First-principles data

* porous organosilicate glass (SiCOH) with two methyl groups to three Si (modelled as Si27C18O45H54), one Ne atom, at one cell's lowest site, centred 2.98 Å from the nearest atom of the undisturbed glass, closest contact Ne to H 2.98 Å: rev-vdW-DF2 on r2SCAN+rVV10 geometries (remark: not checked against measurements; the glass is a bond-switching model) solution energy (from the free gas, negative if bound) -0.06 eV
* tantalum (Ta) (space group P4_2/mnm, #136), substitutional cobalt atom (Co_Ta), most favorable crystallographically distinct site: RPBE on r2SCAN geometries (remark: not checked against measurements) solution energy (against bulk Co) -0.28 eV
* interstitially incorporated In in amorphous Ta50Si20N30, relaxation started from the biggest holes in the network, averaged over sites: DFT-r2SCAN (remark: not checked against measurements; a learned potential made the glass; the glass settled further at some sites) solution energy (against bulk In) 1.64 eV
* interstitially incorporated Mo in amorphous Cu50Zr50, relaxation started from the biggest holes in the network, averaged over sites: DFT-r2SCAN (remark: not checked against measurements; a learned potential made the glass) solution energy (against bulk Mo) 0.79 eV, solution energy at the easiest hop's saddle (against bulk Mo) 1.75 eV
* interstitially incorporated In in amorphous Si2N2O, defect charge 0, energetically preferred site of each cell, arithmetic mean over cells: PBEsol on r2SCAN geometries (remark: not checked against measurements; a learned potential made the glass; charge or spin leaves the guest in some cells; the guest binds to a flaw of the glass in some cells) solution energy (against bulk In) 1.78 eV, solution energy (against a free In atom) -0.95 eV
* TiAl3 (space group I4/mmm), Ni on Al's site, the lowest of the inequivalent sites: optB86b-vdW on r2SCAN geometries (remark: not checked against measurements) solution energy (against bulk Ni and bulk Al) 0.46 eV
* interstitially incorporated Hf in amorphous WN, relaxation started from the biggest holes in the network, averaged over sites: PBEsol on r2SCAN geometries (remark: not checked against measurements; a learned potential made the glass; the glass settled further at some sites) solution energy (against bulk Hf) -2.49 eV
* titanium disilicide (TiSi2) (space group Fddd, #70), palladium substituting for silicon (Pd_Si): optB86b-vdW on r2SCAN geometries (remark: not checked against measurements) solution energy (against bulk Pd and bulk Si) 1.08 eV
* Si2N2O (amorphous), one Ne atom, lowest-energy interstitial site of one cell, centre 3.19 Å from the nearest pristine host atom, shortest contact with the host Ne···O 3.19 Å: rev-vdW-DF2 on r2SCAN+rVV10 geometries (remark: not checked against measurements; a learned potential made the glass) solution energy (from the free gas, negative if bound) -0.14 eV
* molybdenum (Mo) (space group Im-3m, #229), fluorine in an interstitial position (F_i), lowest-energy site, F coordinated by 4 Mo, F from HF with H2 released: RPBE on rescaled r2SCAN geometries (remark: not checked against measurements) solution energy (without zero-point energy) 4.68 eV, solution energy (with zero-point energy from r2SCAN) 4.66 eV
* interstitially incorporated Al in amorphous W2C, relaxation started from the biggest holes in the network, averaged over sites: DFT-r2SCAN (remark: not checked against measurements; a learned potential made the glass; the glass settled further at some sites) solution energy (against bulk Al) 0.29 eV
* amorphous sp²-BN, one Xe atom, lowest-energy interstitial site of one cell, centre 3.12 Å from the nearest pristine host atom, shortest contact with the host Xe···B 3.16 Å: rev-vdW-DF2 on r2SCAN+rVV10 geometries (remark: not checked against measurements; the glass is a bond-switching model) solution energy (from the free gas, negative if bound) -0.12 eV
* ditantalum nitride (Ta2N) (space group P-31m, #162), chlorine in an interstitial position (Cl_i), energetically most favorable site, gaseous Cl2 as the Cl reservoir: RPBE on rescaled r2SCAN geometries (remark: not checked against measurements; the lowest interstitial has a host atom off its site, which may take a high barrier to reach) solution energy (without zero-point energy) 5.67 eV, solution energy (with zero-point energy from r2SCAN) 5.72 eV
* amorphous AlN, one Kr atom, at one cell's lowest site, centred 2.5 Å from the nearest atom of the undisturbed glass, closest contact Kr to Al 2.61 Å: r2SCAN on r2SCAN+rVV10 geometries (remark: not checked against measurements; a learned potential made the glass) solution energy (from the free gas, negative if bound) 2.87 eV
* hydrogenated amorphous silicon carbonitride (SiCN:H) with 39% H (modelled as Si36N22C28H54), one triplet O2 molecule, at one cell's lowest site, centred 2.89 Å from the nearest atom of the undisturbed glass, closest contact O to H 2.73 Å: r2SCAN on r2SCAN+rVV10 geometries (remark: not checked against measurements; the glass is a bond-switching model; the search can miss sites where the gas takes an electron or reacts) solution energy (from the free gas, negative if bound) -0.10 eV
* ZrSiO4 (amorphous), one He atom, lowest-energy interstitial site of one cell, centre 2.53 Å from the nearest pristine host atom, shortest contact with the host He···O 2.56 Å: rev-vdW-DF2 on r2SCAN+rVV10 geometries (remark: not checked against measurements; a learned potential made the glass) solution energy (from the free gas, negative if bound) 0.06 eV